DFT results

Calculations on diplatinum silicide (Pt2Si) in #194 (at 10 gigapascals) with PBE yield a lattice constant a of 4.090 Å, a density of 16.06 g/cm³, a mean distance to the nearest neighbour of 2.505 Å and a mean distance from the Pt site to its first shell of neighbours of 2.740 Å. When Pt2Si (α, ZrH2 type, I4/mmm) at ambient pressure is measured, the density is 15.196 g/cm³ (at 34 at.% Si, X-ray density).
With PBEsol, we obtain for CdHgS2 in P3m1 a lattice constant a of 4.145 Å, a lattice constant c of 13.52 Å, a density of 6.229 g/cm³ and a mean distance to the nearest neighbour of 2.534 Å.
Calculations on akimotoite (magnesium metasilicate) with PBEsol yield a lattice constant a of 4.746 Å, a lattice constant c of 13.59 Å, a density of 3.772 g/cm³, a mean distance to the nearest neighbour of 1.817 Å, a shortest distance from Si to its first shell of neighbours of 1.772 Å and a longest distance from Si to its first shell of neighbours of 1.831 Å. Experimentally, MgSiO3 (R-3) has a = 4.735, c = 13.576 Å (akimotoite (ilmenite type), 298 K, after decompression from high-pressure run) and a density of 3.8 g/cm³ (ilmenite, 298 K).
Calculations on Ga3N2Sb in P3m1 (+2.25% biaxial strain in the (0001) plane) with r2SCAN+rVV10 yield a lattice constant a of 3.229 Å, a lattice constant c of 11.31 Å, a density of 5.836 g/cm³, a mean distance to the nearest neighbour of 2.088 Å, a shortest distance from N to its first shell of neighbours of 1.947 Å and a longest distance from N to its first shell of neighbours of 1.989 Å.